Computed values

## Eu$_{2}$MgReO$_{6}$ (P2$_{1}$/c, monoclinic)
r2SCAN meta-GGA results
Fermi-level density of states: 0.72 per eV per atom

## Ca2LaZn2 (Cmcm)
r2SCAN meta-GGA results
Fermi-level density of states: 0.61 per eV per atom

## Ti$_{5}$Ta$_{2}$Nb$_{4}$ (C2/m, monoclinic)
r2SCAN meta-GGA results
Fermi-level density of states: 1.45 per eV per atom

## Na2Tl3OsO6 (C2/m)
r2SCAN meta-GGA results
Fermi-level density of states: 0.20 per eV per atom

## SrLaSn2 (Pmc21)
r2SCAN meta-GGA results
Fermi-level density of states: 0.62 per eV per atom

## Er$_{2}$Pd$_{2}$Pb (P4/mbm, tetragonal)
r2SCAN meta-GGA results
Fermi-level density of states: 0.53 per eV per atom

## Pd$_{2}$Cu$_{2}$P (Ccc2, orthorhombic)
r2SCAN meta-GGA results
Fermi-level density of states: 0.35 per eV per atom

## LaAu11Al (C2/m)
r2SCAN meta-GGA results
Fermi-level density of states: 0.28 per eV per atom

## Mg$_{4}$PdAu$_{5}$ (C2/m, monoclinic)
r2SCAN meta-GGA results
Fermi-level density of states: 0.29 per eV per atom

## Ba$_{6}$Au$_{3}$Sn (P2$_{1}$/m, monoclinic)
r2SCAN meta-GGA results
Fermi-level density of states: 0.68 per eV per atom

## ordered Ba$_{0.75}$Sr$_{0.25}$Pd$_{2}$ (R3m, rhombohedral)
r2SCAN meta-GGA results
Fermi-level density of states: 0.28 per eV per atom

## BaLaNi$_{2}$ (Amm2, orthorhombic)
r2SCAN meta-GGA results
Fermi-level density of states: 1.01 per eV per atom

## Ir$_{3}$PtGa$_{4}$ (P4/mmm, tetragonal)
r2SCAN meta-GGA results
Fermi-level density of states: 0.22 per eV per atom

## Ti$_{2}$VGa (Ama2, orthorhombic)
r2SCAN meta-GGA results
Fermi-level density of states: 0.82 per eV per atom

## La3RuPd2 (P4/mmm)
r2SCAN meta-GGA results
Fermi-level density of states: 0.48 per eV per atom

## Sc$_{2}$WRuC$_{3}$ (Cm, monoclinic)
r2SCAN meta-GGA results
Fermi-level density of states: 0.35 per eV per atom

## Mg$_{7}$Ga$_{2}$ (P$\bar{3}$1m, trigonal)
r2SCAN meta-GGA results
Fermi-level density of states: 0.32 per eV per atom

## Y$_{2}$Au$_{3}$Al$_{6}$ (P$\bar{6}$2m, hexagonal)
r2SCAN meta-GGA results
Fermi-level density of states: 0.48 per eV per atom

## SrPt$_{3}$In$_{2}$ (P6/mmm, hexagonal)
r2SCAN meta-GGA results
Fermi-level density of states: 0.27 per eV per atom

## Y$_{3}$NpPu$_{2}$N$_{6}$ (C2/m, monoclinic)
r2SCAN meta-GGA results
Fermi-level density of states: 0.20 per eV per atom

## ScPdPt (Cmcm)
r2SCAN meta-GGA results
Fermi-level density of states: 0.38 per eV per atom

## Ni$_{3}$Cu (Pm$\bar{3}$m, cubic)
r2SCAN meta-GGA results
Fermi-level density of states: 0.83 per eV per atom

## ScZn$_{2}$Al (Amm2, orthorhombic)
r2SCAN meta-GGA results
Fermi-level density of states: 0.50 per eV per atom

## CaCo$_{5}$As$_{3}$ (Cmcm, orthorhombic)
r2SCAN meta-GGA results
Fermi-level density of states: 0.36 per eV per atom

## SmTiGe (I4/mmm, tetragonal)
r2SCAN meta-GGA results
Fermi-level density of states: 0.41 per eV per atom

## La$_{4}$SnBi$_{2}$Te (I$\bar{4}$m2, tetragonal)
r2SCAN+rVV10 results
Fermi-level density of states: 0.16 per eV per atom

## Co$_{2}$Ga$_{2}$Sn (P$\bar{3}$m1, trigonal)
r2SCAN meta-GGA results
Fermi-level density of states: 0.55 per eV per atom

## Y2PtGe3 (Fmmm)
r2SCAN meta-GGA results
Fermi-level density of states: 0.43 per eV per atom

## Sc$_{2}$Ni$_{3}$Al$_{9}$ (C2/c, monoclinic)
r2SCAN meta-GGA results
Fermi-level density of states: 0.41 per eV per atom

## Ni$_{2}$Pt$_{6}$Zn (P4$_{2}$/mnm, tetragonal)
r2SCAN meta-GGA results
Fermi-level density of states: 0.71 per eV per atom

## ScZr$_{2}$Rh$_{3}$ (P4/mmm, tetragonal)
r2SCAN meta-GGA results
Fermi-level density of states: 0.81 per eV per atom

## Pt$_{9}$Zn$_{2}$In (P4/mmm, tetragonal)
r2SCAN meta-GGA results
Fermi-level density of states: 0.79 per eV per atom